CoAuCu4Sn6 (C2/m), (100) surface, 6.2 Å film / HSE12 / density of states within about 0.2 eV of the Fermi energy: 0.334 states/eV per atom